First-principles data

When I-covered Pt(111) at a coverage of 7.5 I atoms/nm², starting from the clean surface (0.80 nm² surface cell) is calculated with r²SCAN+rVV10 (remark: a rebuilt layer, which a real surface needn't reach; from a provisional projection; r2SCAN+rVV10's magnetism here may be an artefact), the average ICOHP of the I-Pt bonds for added I coordinated to 2 Pt is -2.23 eV and the average I–Pt ICOBI of added I atoms coordinated to 2 Pt is 0.40.